Simulation summary

ordered Mg₀.₅Zn₀.₅O [R3m], (11-20) surface, 8.2 Å film
functional: rigid-ion Morse (force field)
surface energy γ: 1.3 J/m2

Pd [Fm-3m], (1 1 0) surface, 4.2 Å film
functional: MEAM (force field)
surface energy γ: 1.7 J/m2
experimental value: Pd (fcc, Fm-3m): mean surface energy = 2.1 J/m²

polar orthorhombic HfO₂ [Pca2₁], (1 0 0) surface, 7.8 Å film
functional: DFT-PBE
remark: doubtful: it includes the strain energy of another functional's geometry
surface energy γ: 1.2 J/m2

PdNiGe [P4/nmm], (1 0 0) surface, 7.2 Å film
functional: DFT-r2SCAN
remark: doubtful: it includes the strain energy of another functional's geometry
surface energy γ: 1.7 J/m2

ordered PbS₀.₅Se₀.₅ [P4/mmm], (1 1 0) surface, 12.0 Å film
functional: optB88-vdW
remark: doubtful: it includes the strain energy of another functional's geometry
surface energy γ: 0.4 J/m2

LaSO [Cmce], (1 1 0) surface, 5.4 Å film
functional: DFT-r2SCAN
surface energy γ: 1.0 J/m2

AlTaO₄ [C2/c], (0 1 0) surface, 15.0 Å film
functional: revTPSS
remark: doubtful: it includes the strain energy of another functional's geometry
surface energy γ: 1.8 J/m2

AuAg₃ [Pmmn], (0 0 1) surface, 5.0 Å film
functional: EAM (force field)
surface energy γ: 1.0 J/m2